- SnBiAs in C2/m, #12: r2SCAN+rVV10 Sn 5s projected DOS at the Fermi level (states/eV per Sn atom) 0.13, Sn 5p projected DOS at the Fermi level (states/eV per Sn atom) 0.22, Bi 6s projected DOS at the Fermi level (states/eV per Bi atom) 0.037, Bi 6p projected DOS at the Fermi level (states/eV per Bi atom) 0.49, As 4s projected DOS at the Fermi level (states/eV per As atom) 0.035, As 4p projected DOS at the Fermi level (states/eV per As atom) 0.48
- ZnGa2AlAs4 in I-42m, #121: DFT (r2SCAN) Zn 3d projected DOS at the Fermi level (states/eV per Zn atom) 0.043, Ga 4s projected DOS at the Fermi level (states/eV per Ga atom) 0.006, Ga 4p projected DOS at the Fermi level (states/eV per Ga atom) 0.089, Al 3p projected DOS at the Fermi level (states/eV per Al atom) 0.083, As 4s projected DOS at the Fermi level (states/eV per As atom) 0.007, As 4p projected DOS at the Fermi level (states/eV per As atom) 0.54
- CuAuZn3 in P21/m, #11: DFT (r2SCAN) Cu 3d projected DOS at the Fermi level (states/eV per Cu atom) 0.060, Au 5d projected DOS at the Fermi level (states/eV per Au atom) 0.048, Zn 3d projected DOS at the Fermi level (states/eV per Zn atom) 0.005
- Ba4PtAg3 in Pmm2, #25: DFT (r2SCAN) Ba 5d projected DOS at the Fermi level (states/eV per Ba atom) 0.89, Pt 5d projected DOS at the Fermi level (states/eV per Pt atom) 0.14, Ag 4d projected DOS at the Fermi level (states/eV per Ag atom) 0.026
- Hf4GaAl in P4/mcc, #124: DFT (r2SCAN) Hf 5d projected DOS at the Fermi level (states/eV per Hf atom) 0.99, Ga 4s projected DOS at the Fermi level (states/eV per Ga atom) 0.022, Ga 4p projected DOS at the Fermi level (states/eV per Ga atom) 0.34, Al 3p projected DOS at the Fermi level (states/eV per Al atom) 0.43
- Zr4CrZn3 in P4/mmm, #123: DFT (r2SCAN) Zr 4d projected DOS at the Fermi level (states/eV per Zr atom) 0.62, Cr 3d projected DOS at the Fermi level (states/eV per Cr atom) 0.93, Zn 3d projected DOS at the Fermi level (states/eV per Zn atom) 0.008
- La3NiAl2O9 in P321: r2SCAN+U La 5d projected DOS at the Fermi level (states/eV per La atom) 0.001, La 4f projected DOS at the Fermi level (states/eV per La atom) 0.001, Ni 3d projected DOS at the Fermi level (states/eV per Ni atom) 0.077, Al 3p projected DOS at the Fermi level (states/eV per Al atom) 0.001, O 2p projected DOS at the Fermi level (states/eV per O atom) 0.019
- Fe2NiSi in F-43m, #216: DFT (r2SCAN) Fe 3d projected DOS at the Fermi level (states/eV per Fe atom) 0.38, Ni 3d projected DOS at the Fermi level (states/eV per Ni atom) 0.54, Si 3p projected DOS at the Fermi level (states/eV per Si atom) 0.23
- Bi in Cmmm, #65: r2SCAN+rVV10 Bi 6s projected DOS at the Fermi level (states/eV per Bi atom) 0.041, Bi 6p projected DOS at the Fermi level (states/eV per Bi atom) 0.44
- La4Mg5 in I4/mmm, #139: DFT (r2SCAN) La 5d projected DOS at the Fermi level (states/eV per La atom) 1.01, La 4f projected DOS at the Fermi level (states/eV per La atom) 0.098
- MoNi15Zn4 in P4/mmm: DFT (r2SCAN) Mo 4d projected DOS at the Fermi level (states/eV per Mo atom) 0.68, Ni 3d projected DOS at the Fermi level (states/eV per Ni atom) 0.63, Zn 3d projected DOS at the Fermi level (states/eV per Zn atom) 0.018
- MgPd2As in Cmcm, #63: DFT (r2SCAN) Pd 4d projected DOS at the Fermi level (states/eV per Pd atom) 0.23, As 4s projected DOS at the Fermi level (states/eV per As atom) 0.054, As 4p projected DOS at the Fermi level (states/eV per As atom) 0.48
- L10 PdAu: DFT (r2SCAN) Pd 4d projected DOS at the Fermi level (states/eV per Pd atom) 0.63, Au 5d projected DOS at the Fermi level (states/eV per Au atom) 0.13
- Fe2NiPt6 in Fmmm: DFT (r2SCAN) Fe 3d projected DOS at the Fermi level (states/eV per Fe atom) 0.31, Ni 3d projected DOS at the Fermi level (states/eV per Ni atom) 0.53, Pt 5d projected DOS at the Fermi level (states/eV per Pt atom) 0.33
- AgBi2IrO8 in Cmmm, #65: DFT (r2SCAN) Ag 4d projected DOS at the Fermi level (states/eV per Ag atom) 0.20, Bi 6s projected DOS at the Fermi level (states/eV per Bi atom) 0.091, Bi 6p projected DOS at the Fermi level (states/eV per Bi atom) 0.017, Ir 5d projected DOS at the Fermi level (states/eV per Ir atom) 0.23, O 2p projected DOS at the Fermi level (states/eV per O atom) 0.11
- SrZn2In3 in C2/m, #12: DFT (r2SCAN) Sr 4d projected DOS at the Fermi level (states/eV per Sr atom) 0.42, Zn 3d projected DOS at the Fermi level (states/eV per Zn atom) 0.009, In 5s projected DOS at the Fermi level (states/eV per In atom) 0.060, In 5p projected DOS at the Fermi level (states/eV per In atom) 0.37